DFT results

Task: estimate the LAK on r2SCAN geometries result for an O atom (bonded to 4 Zn; 3.94 Å from the defect) at an O vacancy (charge 0; the missing O was bonded to 1 In and 3 Zn; nearest metals In at 1.5 Å, Zn at 1.7 Å, Zn at 2.4 Å, Zn at 2.4 Å and In at 3.4 Å) in amorphous In-Zn-O with In:Zn = 1:1 (remark: such values missed their lab check; a learned potential made the glass).
Answer: quadrupole coupling C_Q of ¹⁷O 2.07 MHz

Q: What does CCSD(T)//ωB97X-D3(BJ) give for the gas-phase dissociation SiF3(OH) → SiF2(OH) + F (remark: not checked against measurements)?
A: The bond dissociation energy at 0 K is 7.10 eV.

Task: estimate the r2SCAN+rVV10 result for atomic Cl adsorbed on hydroxylated α-Al2O3(1-102), with 4.1 terminal OH and 4.1 bridging OH per nm² (at an adsorbate coverage of 0.82 per square nanometre).
Answer: shortest bond from adsorbate Cl to surface Al 2.37 Å

Task: estimate the RPBE ΔSCF on r2SCAN+rVV10 geometries result for a surface Ru atom (bonded to 9 Ru, and to Cl of the adsorbate; 1.2 Å below the adsorbate-free surface's top heavy atom; one of 5 alike) beside reacted TiCl4 (split into Cl3Ti (on O and Ru) and Cl (on Ru)) on Ru(0001) slab with an ordered (2×2) overlayer of O adatoms in threefold hcp positions (¼ monolayer) (surface concentration Γ = 0.99 nm⁻²) (remark: its lab check passed, but had no case like this; other products may be lower).
Answer: core-level Ru 3d5/2 binding energy (from the Fermi level, calibrated to one measured line) 279.75 eV and core-level Ru 3d5/2 binding-energy shift (relative to the substrate's own line) -0.25 eV

Q: What does transition-state theory on HSE06-D3(BJ)//r2SCAN+rVV10 give for the reaction O-H* + HfCl4 → O-HfCl3* + HCl at a full inhibitor layer of ethanol (bound by EtOH + OH* → C2H5O* + H2O; 4.7 per nm²), less one molecule per cell, on a-Ta2O5 with a surface OH coverage of 4.7 per nm² (lateral cell area 1.27 nm², under 10 Pa of gas) (remark: not checked against measurements; one patch of a glass that a learned potential made; the slab has a lower form; with estimated vibrations)?
A: The log10 of the net rate per site in s⁻¹, ignoring competing reactions (150 °C) is 4.2, the log10 of the net rate per site in s⁻¹, ignoring competing reactions (250 °C) is 4.1 and the log10 of the net rate per site in s⁻¹, ignoring competing reactions (350 °C) is 4.1.

Task: estimate the HSE06 on r2SCAN geometries result for the recoil ejection of O from the surface of α-cristobalite SiO2(101) with 4.9 Si-H per nm² (momentum imparted along the outward normal to O lying 1.34 Å below the uppermost atom and held to the surface by 2 O-Si bonds, 1.63 nm² surface cell at 0 K) (remark: not checked against measurements).
Answer: frozen-atom removal energy (to take neutral O far away with every atom frozen) 9.29 eV

Q: What does PBEsol ΔSCF on r2SCAN geometries give for a Ru atom (bonded to 12 Ru at 2.63 to 2.72 Å; 4.2 Å into the electrode from the electrode's outer plane) in a stack of Ru(0001)/a-SiO2/Ru(0001) (+1.1 O/nm²) (remark: atoms' shifts narrowly missed their lab check; one small model of the interface)?
A: The difference of the Ru 3d binding energy from that of gaseous RuO4 (the solid's counted from the Fermi level, and the gas's from the vacuum level) is -14.57 eV, the core-level Ru 3d binding-energy shift (relative to the mean line inside the electrode) is 0.02 eV, the initial-state part of the Ru 3d shift (relative to the mean line inside the electrode) is 0.02 eV and the final-state (screening) part of the Ru 3d shift (relative to the mean line inside the electrode) is 0.00 eV.

Task: estimate the DD-PBE0 on HSE06 geometries result for the point defect V_Si in 4H-carborundum [P63mc, No. 186] (4H phase, S = 3/2 center at the Si h site, net charge -1 e, local symmetry close to C_3v) (remark: such values missed their lab check; not corrected for spin contamination; values under 150 MHz may be the supercell's).
Answer: zero-field splitting D (spin-spin part only) 15 MHz and size of the zero-field splitting E (spin-spin part only) 0.00 MHz

Task: estimate the ωB97M-V/SMD//B3LYP-D4 result for Si–Si bond cleavage in the SiGe cluster model SiH(GeH3)2-SiH3 by OH⁻ in aqueous solution (associative attack at 1 molar etchant, with 3 more water molecules included explicitly) (remark: this method missed its lab check).
Answer: Gibbs energy barrier at 25 °C (largest rise from the reactants or any minimum reached first) 62.5 kJ/mol, log10 of the Eyring rate per bond in s⁻¹ (25 °C, 1 mol/L of etchant) 1.8 and log10 of the second-order Eyring rate constant per bond in L mol⁻¹ s⁻¹ (25 °C, dilute limit) 1.8

Task: estimate the rev-vdW-DF2//r2SCAN+rVV10 result for the reaction [C5H4N]* + Mo(PhEt)2 → [C5H4N]Mo(PhEt)* + PhEt (Mo(PhEt)2 = bis(ethylbenzene)molybdenum) at a full inhibitor layer of pyridine (bound by pyridine → C5H4N* + ½ H2; 4.6 per nm²) on Mo(110) (clean surface) (slab cell with a surface area of 1.54 nm²) (remark: not checked against measurements; a structure isn't fully relaxed; from a constrained structure, not a true saddle).
Answer: transition-state energy (relative to the separated reactants) 2.51 eV and activation barrier (from the adsorbed state) 3.18 eV

Q: What does r2SCAN meta-GGA give for H interstitial in amorphous Ga-Zn-O (Ga:Zn = 2:1) (168-atom supercell, sample 8) (remark: a learned potential made the glass; not checked against measurements)?
A: The mean energy over all O sites, relative to the most stable form found (charge +1) is 0.79 eV and the standard deviation of the energy over all O sites (charge +1) is 0.34 eV.

Task: estimate the r2SCAN-D4//ωB97X-D3(BJ) result for the gas-phase DEA reaction OCH2CF3 + e⁻ → CF3CH2 + O⁻ (parent molecule: 2,2,2-trifluoroethoxyl radical) (remark: not checked against measurements).
Answer: thermochemical threshold energy at 0 K 2.42 eV

Q: What does r2SCAN on r2SCAN+rVV10 geometries give for one H2 molecule in F-doped silicon oxide (SiOF) with 7 at.% F (amorphous Si36F8O68 model) (bottleneck of one cell, ring atoms: 8 Si and 8 O, center to nearest atom of unperturbed glass: 1.83 Å, shortest contact: 2.09 Å for H–F) (remark: not checked against measurements; the glass is a bond-switching model)?
A: The barrier to permeation (highest point of the easiest path through the glass, relative to the free gas) is 0.47 eV and the barrier to diffusion (highest point of the easiest path through the glass, relative to the lowest site) is 0.52 eV.

Task: estimate the transition-state theory on r2SCAN+rVV10 result for (ethylcyclopentadienyl)(pyrrolyl)ruthenium adsorbed on Co(0001) (clean surface) (slab cell with a surface area of 0.84 nm²) (remark: crowded by its periodic images; the adsorbed molecule has a nearly broken bond).
Answer: Arrhenius activation energy of molecular desorption (250 °C) 2.82 eV, log10 of the prefactor of molecular desorption in s⁻¹ (250 °C) 17.7, log10 of the rate constant of molecular desorption in s⁻¹ (150 °C) -16.0, log10 of the rate constant of molecular desorption in s⁻¹ (250 °C) -9.5, log10 of the rate constant of molecular desorption in s⁻¹ (350 °C) -5.2 and log10 of the rate constant of molecular desorption in s⁻¹ (450 °C) -2.1

Q: What does harmonic transition-state theory on optB88-vdW//rev-vdW-DF2 give for the reaction acac* → CH3CCHC(CH3)O* + O* on Si-terminated CoSi2(111) (acac: acetylacetonate) (remark: the same calculation in rev-vdW-DF2 missed its lab check on barriers)?
A: The log10 of the forward rate constant in s⁻¹ (200 °C) is 7.4, the log10 of the forward rate constant in s⁻¹ (300 °C) is 8.1, the log10 of the forward rate constant in s⁻¹ (400 °C) is 8.6 and the log10 of the backward rate constant in s⁻¹ (300 °C, per site at unit coverages) is 8.2.

Task: estimate the rev-vdW-DF2 result for SiHBr3 adsorbed on Si-terminated C49-TiSi2(021) (axes a < c < b) (remark: this method missed its lab check on binding energies).
Answer: harmonic free energy of adsorption at 10 Pa (200 °C) 0.87 eV, harmonic free energy of adsorption at 10 Pa (300 °C) 1.12 eV and harmonic free energy of adsorption at 10 Pa (400 °C) 1.37 eV